gas-phase reaction WEt6 + H2O → WEt5(OH) + C2H6 | PBE0-D3(BJ) (remark: not checked against measurements; the barrier from the reactants' complex may be much higher) | ΔH‡ (298 K), one step, relative to separated reactants 51.5 kJ mol⁻¹ | ΔS‡ (298 K, 1 bar), one step, relative to separated reactants -156 J/(mol K)